Simulation summary

Task: estimate the r²SCAN+rVV10 result for Bi2InS4Cl (space group C2/m).
Answer: second-order elastic constant C44 26.8 GPa, second-order elastic constant C55 24.7 GPa, second-order elastic constant C66 40.0 GPa, second-order elastic constant C15 11.1 GPa, second-order elastic constant C25 9.3 GPa and second-order elastic constant C35 24.6 GPa

Task: estimate the r²SCAN result for orthorhombic dihafnium nitride (space group Pnnm, #58).
Answer: second-order elastic constant C44 145 GPa, second-order elastic constant C55 141 GPa and second-order elastic constant C66 128 GPa

Task: estimate the r²SCAN result for tetragonal intermetallic Pd5Au4Al4 (space group I4/m, #87).
Answer: second-order elastic constant C11 190 GPa, second-order elastic constant C12 147 GPa, second-order elastic constant C13 134 GPa, second-order elastic constant C33 222 GPa, second-order elastic constant C44 39.1 GPa and second-order elastic constant C66 37.5 GPa

Task: estimate the r²SCAN result for orthorhombic silver indium zirconium sulfide AgInZrS4 (space group Imma, #74).
Answer: second-order elastic constant C11 122 GPa, second-order elastic constant C12 42.0 GPa, second-order elastic constant C13 57.0 GPa, second-order elastic constant C22 109 GPa, second-order elastic constant C23 64.9 GPa and second-order elastic constant C33 88.4 GPa

Task: estimate the r²SCAN+rVV10 result for defect chalcopyrite cadmium aluminum selenide.
Answer: second-order elastic constant C11 59.3 GPa, second-order elastic constant C12 26.8 GPa, second-order elastic constant C13 35.1 GPa, second-order elastic constant C33 56.9 GPa, second-order elastic constant C44 32.5 GPa and second-order elastic constant C66 27.2 GPa

Q: What does r²SCAN+rVV10 give for hexagonal La3CSb (space group P63/mmc, #194)?
A: The second-order elastic constant C11 is 94.0 GPa, the second-order elastic constant C12 is 41.5 GPa, the second-order elastic constant C13 is 18.5 GPa, the second-order elastic constant C33 is 97.8 GPa and the second-order elastic constant C44 is 21.4 GPa.

Q: What does r²SCAN give for La5Sc4 (space group I4/mmm)?
A: The second-order elastic constant C11 is 63.4 GPa, the second-order elastic constant C12 is 4.6 GPa, the second-order elastic constant C13 is 25.3 GPa, the second-order elastic constant C33 is 51.1 GPa, the second-order elastic constant C44 is 27.0 GPa and the second-order elastic constant C66 is 9.8 GPa.

Q: What does r²SCAN give for tetragonal intermetallic Sc4AuIn3 (space group P4/mmm, #123)?
A: The second-order elastic constant C11 is 98.2 GPa, the second-order elastic constant C12 is 55.4 GPa, the second-order elastic constant C13 is 73.4 GPa, the second-order elastic constant C33 is 96.1 GPa, the second-order elastic constant C44 is 58.3 GPa and the second-order elastic constant C66 is 52.4 GPa.

Task: estimate the r²SCAN result for orthorhombic ZnAlON (space group Pmc21, #26).
Answer: second-order elastic constant C44 48.4 GPa, second-order elastic constant C55 70.2 GPa and second-order elastic constant C66 75.2 GPa

Q: What does r²SCAN give for monoclinic manganese iron arsenide Mn3FeAs4 (space group P2/m, #10)?
A: The second-order elastic constant C44 is 31.1 GPa, the second-order elastic constant C55 is 64.6 GPa, the second-order elastic constant C66 is 63.3 GPa, the second-order elastic constant C15 is 0.3 GPa, the second-order elastic constant C25 is 0.1 GPa and the second-order elastic constant C35 is 1.2 GPa.

Q: What does r²SCAN give for tetragonal intermetallic TaPd5Cu2 (space group I4/mmm, #139)?
A: The second-order elastic constant C11 is 284 GPa, the second-order elastic constant C12 is 146 GPa, the second-order elastic constant C13 is 165 GPa, the second-order elastic constant C33 is 233 GPa, the second-order elastic constant C44 is 97.2 GPa and the second-order elastic constant C66 is 97.1 GPa.

Q: What does r²SCAN+rVV10 give for triclinic C10H18MgN12O6 (space group P-1, #2)?
A: The second-order elastic constant C44 is 4.1 GPa, the second-order elastic constant C55 is 22.1 GPa, the second-order elastic constant C66 is 12.0 GPa, the second-order elastic constant C14 is 1.0 GPa, the second-order elastic constant C15 is -6.5 GPa and the second-order elastic constant C16 is 19.6 GPa.

Task: estimate the r²SCAN result for monoclinic Y4GaSe2S (space group P2/m, #10).
Answer: second-order elastic constant C44 63.3 GPa, second-order elastic constant C55 62.7 GPa, second-order elastic constant C66 49.5 GPa, second-order elastic constant C15 -17.9 GPa, second-order elastic constant C25 21.9 GPa and second-order elastic constant C35 1.7 GPa

Q: What does r²SCAN give for monoclinic strontium aluminum iridium oxide Sr6AlIr2O12 (space group C2/m, #12)?
A: The second-order elastic constant C11 is 240 GPa, the second-order elastic constant C12 is 103 GPa, the second-order elastic constant C13 is 80.5 GPa, the second-order elastic constant C22 is 239 GPa, the second-order elastic constant C23 is 82.2 GPa and the second-order elastic constant C33 is 257 GPa.

Q: What does r²SCAN give for hexagonal titanium cobalt boride TiCoB (space group P-62m, #189)?
A: The second-order elastic constant C11 is 489 GPa, the second-order elastic constant C12 is 121 GPa, the second-order elastic constant C13 is 153 GPa, the second-order elastic constant C33 is 432 GPa and the second-order elastic constant C44 is 196 GPa.

Q: What does r²SCAN+rVV10 give for tetragonal GaPSe4 (space group I-4, #82)?
A: The second-order elastic constant C16 is 1.6 GPa.

Task: estimate the r²SCAN+U result for monoclinic niobium vanadium oxide NbVO4 (space group P21/c, #14).
Answer: second-order elastic constant C44 105 GPa, second-order elastic constant C55 103 GPa, second-order elastic constant C66 141 GPa, second-order elastic constant C15 2.9 GPa, second-order elastic constant C25 -7.0 GPa and second-order elastic constant C35 2.9 GPa

Q: What does r²SCAN+U give for triclinic Mn5Ti(PO4)6 (space group P1, #1)?
A: The second-order elastic constant C44 is 58.5 GPa, the second-order elastic constant C55 is 56.8 GPa, the second-order elastic constant C66 is 43.1 GPa, the second-order elastic constant C14 is -0.2 GPa, the second-order elastic constant C15 is -1.5 GPa and the second-order elastic constant C16 is -0.8 GPa.

Q: What does r²SCAN+rVV10 give for orthorhombic cesium ytterbium iodide CsYbI3 (space group Pnma, #62)?
A: The second-order elastic constant C11 is 29.1 GPa, the second-order elastic constant C12 is 12.1 GPa, the second-order elastic constant C13 is 15.9 GPa, the second-order elastic constant C22 is 35.8 GPa, the second-order elastic constant C23 is 13.5 GPa and the second-order elastic constant C33 is 21.8 GPa.

Task: estimate the r²SCAN result for tetragonal intermetallic Ca5RhAg4 (space group P4/mmm, #123).
Answer: second-order elastic constant C11 68.5 GPa, second-order elastic constant C12 33.9 GPa, second-order elastic constant C13 35.7 GPa, second-order elastic constant C33 60.3 GPa, second-order elastic constant C44 24.0 GPa and second-order elastic constant C66 21.6 GPa

Task: estimate the r²SCAN+rVV10 result for monoclinic SnN2Se2 (space group C2/m, #12).
Answer: second-order elastic constant C44 4.6 GPa, second-order elastic constant C55 2.8 GPa, second-order elastic constant C66 28.1 GPa, second-order elastic constant C15 -1.7 GPa, second-order elastic constant C25 1.8 GPa and second-order elastic constant C35 -0.4 GPa

Q: What does r²SCAN give for monoclinic magnesium hafnium titanium nitride Mg2HfTiN4 (space group P2/m, #10)?
A: The second-order elastic constant C44 is 120 GPa, the second-order elastic constant C55 is 121 GPa, the second-order elastic constant C66 is 191 GPa, the second-order elastic constant C15 is 26.3 GPa, the second-order elastic constant C25 is -27.2 GPa and the second-order elastic constant C35 is -0.4 GPa.

Q: What does r²SCAN give for monoclinic intermetallic MnCu6Zn2 (space group C2/m, #12)?
A: The second-order elastic constant C46 is -2.6 GPa.

Task: estimate the r²SCAN result for tetragonal Be2TeSe (space group P-4m2, #115).
Answer: second-order elastic constant C11 140 GPa, second-order elastic constant C12 19.4 GPa, second-order elastic constant C13 44.0 GPa, second-order elastic constant C33 115 GPa, second-order elastic constant C44 59.5 GPa and second-order elastic constant C66 35.8 GPa